* Zn3Hg2SeTe4 (space group Imm2, No. 44), (010)-oriented surface, 4.3 Å slab: DFT-LDA EA 3.96 eV
* HfTiRuCu (space group P4mm), (110) surface, 6.6 Å film: GGA-PBE DOS within ~0.2 eV of EF 0.892 states/eV per atom
* orthorhombic Co2Si, Al_Si, sublattice concentration 1/8: GGA-PBE a-axis length 4.878 Å, unit-cell parameter b 3.734 Å, c 7.054 Å, doped-site bond distance d_avg, averaged over the 10 nearest neighbours 2.453 Å, volumetric strain based on volume per atom 0.850 %
* FeB4 (iron boride) (space group Pnnm, No. 58), (010)-oriented surface, 5.3 Å slab: DFT-LDA (remark: doubtful) work function φ 6.08 eV
* Ta3NbC4 (tantalum niobium carbide) (space group P4/mmm, No. 123): GGA-PBE lowest optical phonon frequency at Γ (imaginary shown as negative) 115.2 1/cm
* In4As3P (space group P-43m, No. 215), As_i[0], 32-atom cell, chemical potentials of the pure elements: WC (remark: doubtful: it includes the strain energy of another functional's geometry) E_f 2.79 eV
* Co2B (space group I4/mcm), Pd substituting for Co, 6.25% Pd: GGA-PBEsol a-axis length 4.942 Å, c 4.232 Å, doped-site bond distance d_avg, averaged over the 15 nearest neighbours 2.505 Å, volumetric strain based on volume per atom 2.617 %
* Ir2PdNiSi4 (iridium palladium nickel silicide) (space group Pm, No. 6): GGA-PBE DOS within ~0.4 eV of EF 0.260 states/eV per atom
* Cs3Ba (space group Fm-3m): GGA-PBE DOS within ~0.4 eV of EF 0.995 states/eV per atom, VRH shear modulus G 4.70 GPa, isotropic Young's modulus in the Voigt–Reuss–Hill (VRH) scheme 11.91 GPa, Poisson's ratio νH in the Hill approximation 0.269
* Pd2SrAsP (space group I4mm, No. 107): GGA-PBEsol DOS within ~0.4 eV of EF 0.422 states/eV per atom
* Ga2AlAs3 (gallium aluminum arsenide) (space group Imm2, No. 44), (010)-oriented surface, 6.0 Å slab: DFT-LDA (remark: doubtful: it includes the strain energy of another functional's geometry) surface energy γ 0.85 J/m^2
* Ta2WSi6 (tantalum tungsten silicide) (space group C222, No. 21), (001)-oriented surface, 13.0 Å slab: r²SCAN (remark: doubtful: it includes the strain energy of another functional's geometry) surface energy γ 2.34 J/m^2
* TaPbSe2 (tantalum lead selenide) (space group P-6m2, No. 187), (11-20)-oriented surface, 5.2 Å slab: SevenNet-0 (machine-learned potential) surface energy γ 0.53 J/m^2
* BeSiP2 (space group R3m, No. 160), (11-20)-oriented surface, 7.2 Å slab: GGA-PBEsol surface energy γ 1.05 J/m^2
* Nb: AM05 DOS within ~0.2 eV of EF 1.529 states/eV per atom, average Fermi velocity 5.556 10⁵ m/s
* OsRuB4 (osmium ruthenium boride) (space group Pmm2, No. 25), (110)-oriented surface, 9.7 Å slab: r²SCAN work function φ 5.42 eV
* Ru-Ir-Cu-Al compound Ru2IrCuAl4 (space group Pmmm, No. 47), Vac_Al[0] (next to 4 Cu and 4 Ru), 32-atom cell, chemical potentials of the pure elements: GGA-PBE E_f 2.29 eV
* Zn4Cd4SbSe5Te2 (space group P1, No. 1), near pair: PET-OMat-S (machine-learned potential) energy of the pair relative to the two isolated defects -0.343 eV
* SiNb2N3 (space group P-3m1), (10-10) surface, 9.9 Å film: GGA-PBE surface energy γ 1.03 J/m^2
* ZnCdSeTe (space group P3m1, No. 156), (11-20)-oriented surface, 4.3 Å slab: revPBE EA 2.82 eV
* Ge3SiO8 (space group P2/m, No. 10), Vac_O[0] (site 4 of 4), 48-atom cell, chemical potentials of the pure elements: r²SCAN E_f 4.95 eV
* La-Sn-Pb compound LaSnPb2 (space group P4/mmm, No. 123): GGA-PBE transverse acoustic velocity vT in polycrystalline form 1.522 km/s, Debye temperature (elastic) 163.3 K
* SnGe6C (space group P3m1), neutral Ge vacancy (site 4 of 6), 32-atom cell, from the pure elements: MACE-MPA-0 (machine-learned potential) E_f 1.63 eV
* MoCoSi (molybdenum cobalt silicide) (space group F-43m, No. 216), Al_Si, Al doping level: 25%: BLYP net spin magnetization integrated over the cell 1.359 μB, largest local spin magnetic moment μ_spin 0.256 μB